crystal & space group & system & theory & remark & result \\
\hline
CaY2ZrAs4 & P2/m & Se atom occupying an As lattice site (SeAs) (next to 1 Ca, 3 Y and 2 Zr), 1 in every 16 substituted & PET-MAD-S 1.6 (machine-learned potential) & - & substitution energy -0.95 eV \\
MgPb3Sn2Se6 & P3m1 & Bi atom occupying a Pb lattice site (BiPb) (site 2 of 3), 11.1% Bi substitution & HSE06 & - & calculated gap between filled and empty levels 0.000 eV \\
orthorhombic KNbO3 & - & - & PBEsol & - & electron effective mass 0.47 electron masses \\
CoTeBr & Pmmn & neutral antisite Br on the Te sublattice (BrTe), pure-element reservoirs, 24-atom supercell & rVV10 & - & formation energy -0.21 eV \\
AuCuSi & F-43m & - & HSE06 & doubtful & density of states within about 0.4 eV of the Fermi level 0.335 states/eV per atom \\
YBi2ScO6 & P1 & - & SevenNet-0 (machine-learned potential) & - & transverse speed of sound in a polycrystal 2.305 km/s; elastic Debye temperature 308.9 K \\
KNa2P & Pmmn & (1 0 0) surface, thickness t = 19.6 Å & r²SCAN & - & surface energy 0.51 J/m² \\
Hf2TiRu & P4/mmm & - & BEEF-vdW & - & volume 18.5 Å³ per atom \\
Ba4Sn3SiGe4 & P1 & - & r²SCAN & - & density 5.513 g/cm³; mean distance to the nearest neighbour 2.865 Å; lattice constant a 5.500 Å; lattice constant b 7.606 Å; lattice constant c 8.813 Å; mean distance from Si to its 3 nearest neighbours 2.665 Å \\
Na5InS4 & P2_1/m & - & LDA & - & calculated widest gap near the Fermi level 1.837 eV; calculated gap between filled and empty levels 1.837 eV \\
MoIr7 & Fm-3m & - & HSE06 & - & density of states within about 0.4 eV of the Fermi level 0.566 states/eV per atom \\
Si4C3Ge & Pmn2_1 & (1 0 0) surface, thickness t = 8.0 Å & r²SCAN & - & mean distance to the nearest neighbour 1.912 Å; distance between the film's outermost nuclei 7.944 Å; shortest distance between two atoms 1.788 Å \\